According to BLYP, Al3CoW2 (space group R-3m) (-1.5% biaxial strain parallel to (0001)) has a density of states within about 0.2 eV of the Fermi level of 0.302 states/eV per atom.